First-principles data

DFT-PBE predicts that a sheet of nickel oxide NiO has a work function of 4.91 eV. PBE0 predicts that a sheet of Fe2SSe (+3% uniaxial strain along the shortest lattice vector, other dimensions fixed) (remark: doubtful: the k-mesh, or the interpolation on it, may be too coarse) has a work function of 4.79 eV. revPBE predicts that a sheet of MoNbS2Se2 (remark: doubtful) has a work function of 5.54 eV. DFT-r2SCAN gives a sheet of SnTiS2Se2 (remark: doubtful) a work function of 5.98 eV. DFT-PBE predicts that a sheet of SnSTe (using the MoSTe cell parameters) (remark: doubtful) has a work function of 6.05 eV. DFT-r2SCAN predicts that a sheet of WSSe (remark: doubtful) has a work function of 4.33 eV. optB88-vdW gives a sheet of ZrSnS2Se2 a work function of 6.14 eV. AM05 predicts that a sheet of TaAsCl (uniaxial strain of +0.8% parallel to the shortest primitive vector) (remark: doubtful: the cells may differ in a second way, such as a distortion that only some of them made, so their differences needn't come from the stated change) has a work function of 4.91 eV. optB86b-vdW gives a sheet of CaSnSe2Te (remark: doubtful) a work function of 5.52 eV. DFT-PBEsol predicts that a sheet of NbS2 (on the lattice of MoS2) has a work function of 5.95 eV. DFT-PBE predicts that a sheet of GaSbSeTe2 has a work function of 5.05 eV. DFT-PBE gives a sheet of niobium molybdenum tungsten sulfide Nb2MoWS8 a work function of 5.99 eV. DFT-r2SCAN gives a sheet of Ta2NiSe5 a work function of 5.12 eV. DFT-PBEsol predicts that a sheet of niobium tin sulfide NbSn3S8 has a work function of 5.96 eV. DFT-PBE predicts that a sheet of niobium tin selenide NbSnSe4 has a work function of 5.28 eV. DFT (LDA) gives a sheet of In2SnSe2Te2 (remark: doubtful) a work function of 5.35 eV. DFT-PBE predicts that a sheet of IrAsI (biaxial in-plane strain ε = +3%) (remark: doubtful) has a work function of 4.13 eV. DFT-r2SCAN predicts that a sheet of SnSeTe (remark: doubtful) has a work function of 5.07 eV. PBE+SOC gives a sheet of nickel tantalum sulfide NiTa2S4 (using the LiTa2S4 cell parameters) a work function of 5.60 eV. DFT (LDA) gives a sheet of MnPS3 (using the MnPSe3 cell parameters) a work function of 5.35 eV. DFT-PBE predicts that a sheet of TaSe2 (+2.4% biaxial strain in its plane) has a work function of 5.47 eV. DFT-PBEsol predicts that a sheet of nickel selenide NiSe has a work function of 4.92 eV. DFT-r2SCAN gives a sheet of Ge2S2TeSe (-0.8% biaxial strain in its plane) (remark: doubtful) a work function of 4.78 eV. HSE03 gives a sheet of SnHfSe2Te2 (using the HfTiSe2Te2 cell parameters) (remark: doubtful: this k-mesh is coarse for a metal) a work function of 5.20 eV.